compound; space group; case; functional; remark; result
CaTl3; Pm-3m; r2SCAN structure; PBEsol; -; ⟨vF⟩ 10.5 ×10⁵ m/s
aqueous conversion of [MoO2(C6H5O2)2] (distorted octahedral, singlet, ligand bound by 2 phenolic O and 2 phenolic OH, protonated at coordinated phenolic O ×2) to [MoO(C6H4O2)(C6H5O2)(OH)] (octahedral, singlet, ligand bound by 3 phenolic O and 1 phenolic OH, protonated at coordinated phenolic O); -; "balanced by liquid water; ligand, in any protonation state: catecholate"; r2SCAN-D4/SMD//B3LYP-D4 with no outer waters; not checked against measurements; Gibbs energy change under standard-state conditions at 25 °C -15.4 kJ mol⁻¹
product complex in the MoCl4 + SiH3Cl abstraction channel of the gas-phase MoCl5 + SiH3 reaction; -; triplet; ωB97X-D3(BJ); -; "length of the Mo–Cl bond that is cleaved in the reaction 2.70 Å; MBO of the Mo–Cl bond that breaks in the reaction 0.34; Si–Cl distance (bond formed in the reaction) 2.10 Å; Mayer bond index of the Si-Cl bond that the reaction creates 0.95"
added Cu atom in a-Zn2SiO4; -; Fermi level at mid-gap; DD-PBE0 on r2SCAN geometries; "not checked against measurements; a learned potential made the glass"; charge state with the lowest formation energy 2 e
Hf in place of one Si atom in the top plane of the Si-terminated IrSi(011) surface; -; axes b < a < c; RPBE on rescaled rev-vdW-DF2 geometries; the same calculation in rev-vdW-DF2 missed its lab check on pure metals; substitutional energy of Hf at the Si site (μ_Hf and μ_Si from the pure solids) 0.05 eV
gaseous MoBr(CO)2; -; name: bromodicarbonylmolybdenum; ωB97M-V//ωB97X-D3(BJ); a ground state's spin is unsure; "Mo 4d component of the MO emptied upon vertical ionization 52 %; O 2p component of the MO emptied upon vertical ionization 18 %; C 2p component of the MO emptied upon vertical ionization 15 %; Br 4p component of the MO emptied upon vertical ionization 7 %; Mo 5s component of the MO emptied upon vertical ionization 5 %; root-mean-square radius of the orbital emptied on vertical ionisation 1.9 Å"
amorphous Si3N4 surface with 4.3 NH2 nm⁻² and 4.3 NH nm⁻²; -; reaction N-H* + HfCp2Cl2 → N-Hf(C5H5)Cl2* + CpH (HfCp2Cl2 = dichlorobis(cyclopentadienyl)hafnium), 1.16 nm² cell, gas at 10 Pa; transition-state theory on r2SCAN+rVV10; "this method missed its lab check on sticking probabilities; a higher saddle may lie on the way; its edge-sharing tetrahedra may be unusually reactive; one patch of a glass that a learned potential made; the adsorbed and transition states count from slightly different forms of the surface; the slab has a lower form; with estimated vibrations"; "log10 A (s⁻¹), reaction from the adsorbed state, 250 °C 11.5; decadic logarithm of the rate coefficient in s⁻¹ for reaction out of the adsorbed state at 250 °C -5.0"
N_O-H complex near the amorphous Al2O3/bixbyite In2O3(001) interface; -; 7.2 Å into the bixbyite In2O3 from interface 1; r2SCAN; "one site in one model; not checked against measurements"; "binding energy (positive if bound) relative to interstitial H 7.3 Å into the bixbyite In2O3 (Fermi level at mid-gap of bixbyite In2O3) 0.71 eV; binding energy (positive if bound) relative to interstitial H 7.3 Å into the bixbyite In2O3 (Fermi level at the CBM of bixbyite In2O3) 1.17 eV"